Computed values

CsGe2SiP3 (Pmc21) | r²SCAN+rVV10 (remark: without LO-TO splitting) | ω<sub>max</sub>(Γ) 513 cm⁻¹
La2MgZrO6 (P21/c) | DFT (PBEsol) (remark: without LO-TO splitting) | ω<sub>max</sub>(Γ) 739 cm⁻¹
lutetium oxyiodide (Cmcm) | r²SCAN+D4 (remark: without LO-TO splitting) | ω<sub>max</sub>(Γ) 539 cm⁻¹
Bi2 Cl5 F3 Rb2 (Amm2) | r²SCAN+rVV10 (remark: without LO-TO splitting) | ω<sub>max</sub>(Γ) 399 cm⁻¹
Cs<sub>2</sub>LiBiF<sub>6</sub> (cesium lithium bismuth fluoride) (Fm-3m) | hybrid DFT (HSE06) (remark: without LO-TO splitting) | ω<sub>max</sub>(Γ) 432 cm⁻¹
B1 Cl3 H4 Li4 (P31c) | DFT (r2SCAN) (remark: without LO-TO splitting) | ω<sub>max</sub>(Γ) 2479 cm⁻¹
Na₂PtCl₆ (No. 14) | r²SCAN+rVV10 (remark: without LO-TO splitting) | ω<sub>max</sub>(Γ) 339 cm⁻¹
stannous sulfate (Pnma) | hybrid DFT (HSE06) (remark: without LO-TO splitting) | ω<sub>max</sub>(Γ) 1206 cm⁻¹
Ba<sub>2</sub>HgO<sub>3</sub> (barium mercury oxide) (P-6m2) | r²SCAN+rVV10 (remark: without LO-TO splitting) | ω<sub>max</sub>(Γ) 664 cm⁻¹
ZrSn2O6 (Pnnm) | DFT (r2SCAN) (remark: without LO-TO splitting) | ω<sub>max</sub>(Γ) 766 cm⁻¹
scandium(III) selenide (R-3m) | DFT (r2SCAN) (remark: without LO-TO splitting) | ω<sub>max</sub>(Γ) 295 cm⁻¹
alpha-platinum dioxide (P-3m1) | r²SCAN+rVV10 (remark: without LO-TO splitting) | ω<sub>max</sub>(Γ) 578 cm⁻¹; vs measured: highest zone-centre phonon = 560 cm⁻¹ (α, Eg, highest of Raman-active modes only, Raman scattering)
Ag1 Au1 H2 S2 (P2/c) | r²SCAN+D4 (remark: without LO-TO splitting) | ω<sub>max</sub>(Γ) 2549 cm⁻¹
Na<sub>3</sub>LuTiO<sub>5</sub> (sodium lutetium titanium oxide) (P1) | hybrid DFT (HSE06) (remark: without LO-TO splitting) | ω<sub>max</sub>(Γ) 650 cm⁻¹
Na5 O12 P3 Si1 (R32) | DFT (PBEsol) (remark: without LO-TO splitting) | ω<sub>max</sub>(Γ) 1146 cm⁻¹
Na3Al(PO4)2 (C2/c) | DFT (r2SCAN) (remark: without LO-TO splitting) | ω<sub>max</sub>(Γ) 1193 cm⁻¹